Calculated properties

compound; symmetry; functional; m_h* (DOS) [mₑ]; N_v at 300 K [cm^-3]; E(VB) − E(VB−1) [eV]
CdCaI4; C2/m, No. 12; r2SCAN+rVV10; 2.6; 1.1e+20; 0.01
ordered Bi2Te2.5S0.5; Cm, No. 8; r2SCAN+rVV10; 0.26; 3.3e+18; 0.65
Hg3RbBr7; C2/m, No. 12; r2SCAN+rVV10; 4.2; 2.1e+20; 0.06